DFT results

Ca5MgSe6 (C2/m) by r2SCAN+rVV10 → stiffness matrix element C46 8.0 GPa
Cs6NpO6 (R-3) by r2SCAN meta-GGA → stiffness matrix element C11 45.8 GPa, stiffness matrix element C12 15.2 GPa, stiffness matrix element C13 16.2 GPa, stiffness matrix element C33 33.6 GPa, stiffness matrix element C44 17.6 GPa, stiffness matrix element C14 5.6 GPa
Y5ScIn3 (P-62m) by r2SCAN meta-GGA → stiffness matrix element C11 103 GPa, stiffness matrix element C12 56.0 GPa, stiffness matrix element C13 24.3 GPa, stiffness matrix element C33 108 GPa, stiffness matrix element C44 35.5 GPa
Y6SiP2Te3 (C2/m) by r2SCAN+rVV10 → stiffness matrix element C44 76.3 GPa, stiffness matrix element C55 43.9 GPa, stiffness matrix element C66 37.6 GPa, stiffness matrix element C15 18.3 GPa, stiffness matrix element C25 -10.2 GPa, stiffness matrix element C35 -7.8 GPa
MoMnSb (F-43m) by r2SCAN meta-GGA → stiffness matrix element C11 296 GPa, stiffness matrix element C12 82.8 GPa, stiffness matrix element C44 42.4 GPa
HfZn2Ge2 (Cmcm) by r2SCAN meta-GGA → stiffness matrix element C11 209 GPa, stiffness matrix element C12 77.5 GPa, stiffness matrix element C13 70.2 GPa, stiffness matrix element C22 146 GPa, stiffness matrix element C23 77.7 GPa, stiffness matrix element C33 208 GPa
Na2SnO3 (C2/c) by r2SCAN meta-GGA → stiffness matrix element C46 2.2 GPa
AuO (C2/c) by r2SCAN meta-GGA → stiffness matrix element C44 43.3 GPa, stiffness matrix element C55 43.9 GPa, stiffness matrix element C66 9.6 GPa, stiffness matrix element C15 19.7 GPa, stiffness matrix element C25 2.3 GPa, stiffness matrix element C35 -12.6 GPa
BaAl4O7 (Pnma) by r2SCAN meta-GGA → stiffness matrix element C11 162 GPa, stiffness matrix element C12 35.2 GPa, stiffness matrix element C13 28.1 GPa, stiffness matrix element C22 163 GPa, stiffness matrix element C23 52.5 GPa, stiffness matrix element C33 165 GPa
Hf2TiNi2Pt2As4 (Pm) by r2SCAN meta-GGA → stiffness matrix element C11 215 GPa, stiffness matrix element C12 97.8 GPa, stiffness matrix element C13 93.3 GPa, stiffness matrix element C22 211 GPa, stiffness matrix element C23 105 GPa, stiffness matrix element C33 250 GPa
La3CuGa10 (Pmmm) by r2SCAN meta-GGA → stiffness matrix element C44 60.6 GPa, stiffness matrix element C55 66.4 GPa, stiffness matrix element C66 50.3 GPa
Zn2Pt3O8 (C2/m) by r2SCAN meta-GGA (remark: elastically unstable) → stiffness matrix element C44 72.2 GPa, stiffness matrix element C55 59.4 GPa, stiffness matrix element C66 1.3 GPa, stiffness matrix element C15 21.1 GPa, stiffness matrix element C25 -13.1 GPa, stiffness matrix element C35 -5.9 GPa
C8H3Cl2CuNO4 (P21/c) by r2SCAN+rVV10 → stiffness matrix element C44 5.8 GPa, stiffness matrix element C55 3.3 GPa, stiffness matrix element C66 3.2 GPa, stiffness matrix element C15 0.0 GPa, stiffness matrix element C25 -2.4 GPa, stiffness matrix element C35 -1.3 GPa
Os2B3 (P63/mmc) by r2SCAN meta-GGA → stiffness matrix element C11 566 GPa, stiffness matrix element C12 211 GPa, stiffness matrix element C13 197 GPa, stiffness matrix element C33 933 GPa, stiffness matrix element C44 227 GPa
BaSn(OH)6 (P21/c) by r2SCAN meta-GGA → stiffness matrix element C46 5.4 GPa
CuC10N2H8Cl4 (P-1) by r2SCAN+rVV10 → stiffness matrix element C45 -0.8 GPa, stiffness matrix element C46 -2.8 GPa, stiffness matrix element C56 0.1 GPa